Calculated properties

compound  symmetry  case  theory  remark  result
TlCrV3O8  Cm  -  r2SCAN+U  the magnetic order is undecided  largest atomic moment 2.39 μB; magnetisation 0.48 T; lead of parallel spins over the best other order 1 meV per magnetic atom
rhombohedral Mg2Ca3O2N2  No. 166  temperature: 300, grain: 20  Boltzmann equation in PET-MAD, on a structure that the potential relaxed and DFT didn't  -  mean lattice thermal conductivity at 300 K by the Boltzmann equation in a learned potential 9.58 W/(m K); lattice thermal conductivity in its best direction at 300 K by the Boltzmann equation in a learned potential 10.77 W/(m K); lattice thermal conductivity in its worst direction at 300 K by the Boltzmann equation in a learned potential 7.21 W/(m K); ratio of the best direction's lattice thermal conductivity to the worst's at 300 K by the Boltzmann equation in a learned potential 1.49; mean lattice thermal conductivity with one isotope of each element at 300 K by the Boltzmann equation in a learned potential 9.76 W/(m K); mean width of the phonons, as a share of their frequency, at 300 K by the Boltzmann equation in a learned potential 1.99 %